First-principles data

We ran PW6B95-D3(BJ)//ωB97X-D3(BJ) on the gas-phase ligand exchange Ni(CH2CHCH2)Cp + Al(CH3)2Cl → NiCpCl + Al(CH2CHCH2)(CH3)2 (remark: not checked against measurements; spin-contaminated) and found that its TS enthalpy at 298 K relative to separated reactants (singlet pathway, step 1 of 2) is 3.4 kJ/mol. We ran PW6B95-D3(BJ)//ωB97X-D3(BJ) on vapor-phase SiH2 insertion into a bond of MoOCl3 producing MoO(SiH2Cl)Cl2 (remark: the same calculation in ωB97M-V missed its lab check on activation energies) and found that its transition-state enthalpy at 298 K (relative to the separated reactants, doublet path, step 2 of 2) is -226.8 kJ/mol. We ran ωB97M-V//ωB97X-D3(BJ) on the gas-phase ligand exchange TiBr4 + Zn(C2H5)2 → Ti(C2H5)Br3 + Zn(C2H5)Br (remark: not checked against measurements; part of the path wasn't followed, so the barrier may be higher) and found that its enthalpy of activation at 298 K measured from the separated reactants along the singlet path is -1.2 kJ/mol. When the gas-phase oxidative addition RhCl(CO) + N2H4 → Rh(NH2)2Cl(CO) is calculated with PBE0-D3(BJ)//ωB97X-D3(BJ) (remark: the same calculation in ωB97M-V missed its lab check on activation energies; part of the path wasn't followed, so the barrier may be higher; a far lower saddle may exist), the transition-state enthalpy at 298 K (relative to the separated reactants, triplet path) is 51.2 kJ/mol. We ran PW6B95-D3(BJ)//ωB97X-D3(BJ) on the bimolecular gas-phase exchange NbBr5 + Al(C2H5)3 → Nb(C2H5)Br4 + Al(C2H5)2Br (remark: not checked against measurements) and found that its TS enthalpy at 298 K relative to separated reactants (singlet pathway, step 2 of 2) is -79.9 kJ/mol. When the gas-phase ligand exchange Ni(CH2CHCH2)Cp + AlCl3 → NiCpCl + Al(CH2CHCH2)Cl2 is calculated with ωB97M-V//ωB97X-D3(BJ) (remark: not checked against measurements; spin-contaminated), the TS enthalpy at 298 K relative to separated reactants (singlet pathway, step 1 of 2) is -34.4 kJ/mol. When the gas-phase protolysis Ru(dmpd)2 + HCl → Ru(dmpd)Cl + Hdmpd (Hdmpd: 2,4-dimethyl-1,3-pentadiene, dmpd: 2,4-dimethylpentadienyl) is calculated with PW6B95-D3(BJ)//ωB97X-D3(BJ) (remark: the same calculation in ωB97M-V missed its lab check on activation energies), the TS enthalpy at 298 K relative to separated reactants (singlet pathway, step 1 of 2) is 27.7 kJ/mol. We ran ωB97M-V//ωB97X-D3(BJ) on the gas-phase ligand exchange Ru(EtCp)2 + Al(CH3)3 → Ru(EtCp)(CH3) + Al(EtCp)(CH3)2 (remark: not checked against measurements) and found that its TS enthalpy at 298 K relative to separated reactants (singlet pathway, step 2 of 2) is 201.3 kJ/mol. We ran PBE0-D3(BJ)//ωB97X-D3(BJ) on the gas-phase ligand exchange Ru(Me-amd)2(CO)2 + Al(CH3)3 → Ru(Me-amd)(CH3)(CO)2 + Al(Me-amd)(CH3)2 (Me-amd: N,N'-dimethylacetamidinate) (remark: not checked against measurements) and found that its TS enthalpy at 298 K relative to separated reactants (singlet pathway, step 2 of 2) is -76.5 kJ/mol. We ran ωB97M-V//ωB97X-D3(BJ) on the bimolecular gas-phase exchange B(CH3)3 + Zn(C2H5)2 → B(CH2CH3)(CH3)2 + Zn(C2H5)(CH3) (remark: not checked against measurements) and found that its TS enthalpy at 298 K relative to separated reactants (singlet pathway, step 1 of 2) is 15.1 kJ/mol. When the protolysis reaction PtCl2(CO)2(g) + CH3CH(CH3)OH(g) → Pt(CH3CH(CH3)O)Cl(CO)2(g) + HCl(g) is calculated with PW6B95-D3(BJ)//ωB97X-D3(BJ) (remark: the same calculation in ωB97M-V missed its lab check on activation energies), the TS enthalpy at 298 K relative to separated reactants (singlet pathway, step 2 of 2) is 76.3 kJ/mol. We ran ωB97M-V//ωB97X-D3(BJ) on the bimolecular gas-phase exchange BF3 + BCl3 → BClF2 + BCl2F (remark: not checked against measurements) and found that its TS enthalpy at 298 K relative to separated reactants (singlet pathway, step 1 of 2) is 53.6 kJ/mol. We ran ωB97M-V//ωB97X-D3(BJ) on the gas-phase oxidative addition of Si2H6 to NiCl2 to form Ni(SiH3)2Cl2 (remark: this method missed its lab check on activation energies; spin-contaminated; part of the path wasn't followed, so the barrier may be higher) and found that its enthalpy of activation at 298 K measured from the separated reactants along the singlet path is 20.4 kJ/mol. When the gas-phase ligand exchange Cu(iPr-amd) + Al(CH3)3 → Cu(CH3) + Al(iPr-amd)(CH3)2 (iPr-amd: N,N'-diisopropylacetamidinate) is calculated with PBE0-D3(BJ)//ωB97X-D3(BJ) (remark: not checked against measurements), the TS enthalpy at 298 K relative to separated reactants (singlet pathway, step 2 of 2) is -133.2 kJ/mol. When the gas-phase reaction Hf(CH3O)3Cp + cyclo[OSiH2OSiH2] → Hf(OSiH2OSiH2OCH3)(CH3O)2Cp (second reactant: a molecular model of a siloxane ring of two Si; surface modeled: silica) is calculated with PBE0-D3(BJ)//ωB97X-D3(BJ) (remark: not checked against measurements), the TS enthalpy at 298 K relative to separated reactants (singlet pathway, step 2 of 2) is -106.1 kJ/mol. We ran CCSD(T)//ωB97X-D3(BJ) on the gas-phase oxidative addition RhCp + SiH2Cl2 → Rh(SiH2Cl)CpCl (remark: the same calculation in ωB97M-V missed its lab check on activation energies; its basis overbinds saddles with such heavy atoms, so the barrier is probably too low) and found that its TS enthalpy at 298 K relative to separated reactants (singlet pathway, step 2 of 2) is -144.2 kJ/mol. When the bimolecular gas-phase exchange MoF6 + AlCl3 → MoClF5 + AlCl2F is calculated with CCSD(T)//ωB97X-D3(BJ) (ωB97X-V for some structures) (remark: not checked against measurements; its basis overbinds saddles with such heavy atoms, so the barrier is probably too low), the TS enthalpy at 298 K relative to separated reactants (singlet pathway, step 1 of 2) is -26.7 kJ/mol. When the gas-phase oxygen transfer MoOF4 + CO → MoF4 + CO2 is calculated with PW6B95-D3(BJ)//ωB97X-D3(BJ) (remark: the same calculation in ωB97M-V missed its lab check on activation energies; spin-contaminated; part of the path wasn't followed, so the barrier may be higher), the enthalpy of activation at 298 K measured from the separated reactants along the singlet path is 177.2 kJ/mol. When the gas-phase silylation Ir(acac)(CO)2 + SiHCl3 → Ir(SiCl3)(CO)2 + Hacac (Hacac: acetylacetone (enol), acac: acetylacetonate) is calculated with ωB97M-V//ωB97X-D3(BJ) (remark: not checked against measurements), the TS enthalpy at 298 K relative to separated reactants (singlet pathway, step 2 of 2) is 74.3 kJ/mol. We ran r²SCAN-D4//ωB97X-D3(BJ) on the gas-phase abstraction NiCl2 + CH3 → NiCl + CH3Cl (remark: the same calculation in ωB97M-V missed its lab check on activation energies) and found that its transition-state enthalpy at 298 K (relative to the separated reactants, doublet path, step 1 of 2) is -32.9 kJ/mol. When the bimolecular gas-phase exchange IrF6 + SiH2Cl2 → IrClF5 + SiH2ClF is calculated with ωB97M-V//ωB97X-D3(BJ) (remark: not checked against measurements; DFT didn't confirm the whole path; strong spin-orbit coupling is left out), the transition-state enthalpy at 298 K (relative to the separated reactants, quartet path, step 2 of 2) is 56.5 kJ/mol. When the ligand-exchange reaction WF6 + Al(N(CH3)2)3 → W(N(CH3)2)F5 + Al(N(CH3)2)2F in the gas phase is calculated with PBE0-D3(BJ)//ωB97X-D3(BJ) (remark: not checked against measurements), the TS enthalpy at 298 K relative to separated reactants (singlet pathway, step 1 of 2) is -4.2 kJ/mol. When the gas-phase ligand exchange RhCp(CO)2 + AlCl3 → RhCl(CO)2 + AlCpCl2 is calculated with PBE0-D3(BJ)//ωB97X-D3(BJ) (remark: not checked against measurements), the TS enthalpy at 298 K relative to separated reactants (singlet pathway, step 1 of 2) is 9.5 kJ/mol. We ran PBE0-D3(BJ)//ωB97X-D3(BJ) on the addition reaction MoO2Cl2 + BCl3 → MoO(BCl2O)Cl3 in the gas phase (remark: not checked against measurements; part of the path wasn't followed, so the barrier may be higher) and found that its enthalpy of activation at 298 K measured from the separated reactants along the singlet path is -4.5 kJ/mol.